Calculated properties

Task: estimate the optB88-vdW result for TiTaCu2 [P-6m2] (remark: doubtful: it includes the strain energy of another functional's geometry).
Answer: E_f 0.18 eV/atom

Q: What does RPA@r2SCAN give for MgZrAuZn [F-43m]?
A: The E_f is -0.41 eV/atom.

Q: What does PBEsol give for Ba2MgB2O6 [R-3m]?
A: The E_f is -2.88 eV/atom.

Q: What does r2SCAN-L give for HfTiGeSi3 [C2] (remark: doubtful: it includes the strain energy of another functional's geometry)?
A: The E_f is -0.35 eV/atom.